Simulation summary

We ran DFT (LDA) on NaAg₂PoF (No. 123) (remark: doubtful: the cell and its end members may not have kept one structure) and found that its energy relative to the composition-weighted average of Na₃PoF and Ag₃PoF in their Pm-3m forms is -64.51 meV atom⁻¹. We ran DFT-r2SCAN on Na₂AgPoF (No. 123) (remark: doubtful: the cell and its end members may not have kept one structure) and found that its energy relative to the composition-weighted average of Na₃PoF and Ag₃PoF in their Pm-3m forms is -31.42 meV atom⁻¹.